Al3GaBP5 in Cm was studied in HSE, where its d_min(B–first shell) equals 1.985 Å and its distance from boron to the furthest atom in its first coordination sphere equals 2.152 Å.
K4NaLiB2P4 in Cm was studied in r²SCAN, where its d_min(B–first shell) equals 1.765 Å and its distance from boron to the furthest atom in its first coordination sphere equals 1.769 Å.